Crystal & Symmetry & System & Functional & Surface energy referenced to the bulk and molecular H$_{2}$ [J/m²] \\
\hline
monoclinic ordered Ge$_{0.8}$Si$_{0.2}$ & C2/m & (100) slab, 11.5 Å film, hydrogen-capped & PET-OMat-S (machine-learned potential) & 0.353 \\
Ge-III & - & (100) slab, 14.8 Å film, hydrogen-capped & PET-OMat-S (machine-learned potential) & 0.328 \\
Ge3Si & P21/m & (001) surface, 13.0 Å film, hydrogen-capped & PET-OMat-S+D3(BJ) (machine-learned potential) & 0.392 \\
orthorhombic SnGe$_{5}$ & Cmc2$_{1}$ & (100) slab, 12.3 Å film, hydrogen-capped & r²SCAN & 0.340 \\